Computed values

We ran r²SCAN on Zr8Co2RhCu (C222) and found that its nearest-neighbour Zr–Co distance is 2.73 Å, its nearest-neighbour Co–Cu distance is 2.74 Å and its nearest-neighbour Co–Rh distance is 2.74 Å. When PrCuGa3 (I4mm) is calculated with r²SCAN, the nearest-neighbour Cu–Ga distance is 2.39 Å and the nearest-neighbour Pr–Ga distance is 3.14 Å. When Rb2PmSmTe4 (P2/m) is calculated with r2SCAN+rVV10, the nearest-neighbour Sm–Te distance is 3.15 Å, the nearest-neighbour Pm–Te distance is 3.17 Å and the nearest-neighbour Rb–Te distance is 3.62 Å. When C15 ThIr2 is calculated with r²SCAN, the distance between nearest iridium atoms is 2.71 Å and the nearest-neighbour Th–Ir distance is 3.18 Å.